Formula  System  Theory  Remark  Result
O vacancy occupied by a single H atom in amorphous In-Ga-Zn-O (In:Ga:Zn = 5:1:3)  charge state +1, H–In bond lengths 1.89, 1.93 and 2.31 Å, nearest H–O distance 2.53 Å  DFT (r2SCAN)  a learned potential made the glass; this method's wavenumbers just missed their lab check  highest hydrogen mode frequency, harmonic 1384 cm⁻¹; QB(H) -0.45 e
hydrogenated amorphous silicon carbon nitride (SiCN:H) with 39 at.% H (model composition Si36N22C28H54)  reaction Si-N + NH3 → Si-NH2 + H-N of one molecule with one Si-N bond, one typical 1.72 Å Si–N bond, bonded neighbours: 2 N and 2 C for the target Si, 3 Si for the outgoing N, whose back-bonds lie at 113° and 121° to the bond  rev-vdW-DF2 on r²SCAN+rVV10 geometries  the same calculation in r2SCAN+rVV10 missed its lab check on reaction energies; the glass is a bond-switching model; other bonds change too; the attacked bond doesn't fully break  net reaction energy E_rxn (reference: molecule in vacuum and empty glass matrix, negative values favorable) 1.45 eV
boron at a Σ7 (321)[-111] symmetrical tilt grain boundary in body-centered cubic tungsten  interstitial occupancy, solute areal density of 5.32×10¹⁴ cm⁻²  PBEsol + Landauer transport  the same calculation in r2SCAN missed its lab check on pure metals' clean boundaries; the solute changed the boundary's structure; may not be converged  change in specific resistance relative to the clean grain boundary 0.3 fΩ m²; specific resistance 1.40 fΩ m²; mean probability of electron backscattering at the interface 56.2 %; Landauer conductance divided by cross-sectional area 0.4009 ×10¹⁵ S/m²
the reaction CH2CHO* → CHCHO* + H* on Mo(321)  -  harmonic transition-state theory on optB88-vdW//rev-vdW-DF2  the same calculation in rev-vdW-DF2 missed its lab check on barriers  log10(k1/s⁻¹), forward step, T = 200 °C 8.6; log10(k1/s⁻¹), forward step, T = 300 °C 9.4; log10(k1/s⁻¹), forward step, T = 400 °C 10.0; log10 of the backward rate constant in site⁻¹ s⁻¹ at 300 °C and unit coverages 4.1